First-principles data

Ir(EtCp)(COD)/NH3 thermal ALD process for Ir on Ir(111), doses: 10 Pa for 2 s then 100 Pa for 10 s, with 5 s purges, cod: 1,5-cyclooctadiene by a mean-field microkinetic model on rev-vdW-DF2 (worse than guessing on published processes) (remark: this model missed its lab check; the model has no sink for the precursor's carbon, so any that stays limits growth; no growth of Ir, with solid C favoured; that may be false, as this functional puts deposition too far uphill) -> net Ir growth per cycle (200 °C) 0.00 atoms/nm², net Ir growth per cycle (300 °C) 0.00 atoms/nm²